Calculated properties

At the the study of a defect (r2SCAN, against HSE06's band edges) level, interstitial Ni in Sm3Cu3Sb4 (I-43d) shows a formation energy of the defect with the Fermi level at mid-gap, under growth conditions that favour it of 1.24 eV and an interstitial formation energy at mid-gap (elemental reference) of 0.92 eV.

At the the study of a defect (r2SCAN, against HSE06's band edges) level, strontium on the lanthanum site in La3SnO6 (R-3, No. 148) shows a formation energy of the defect with the Fermi level at mid-gap, under growth conditions that favour it of -0.83 eV.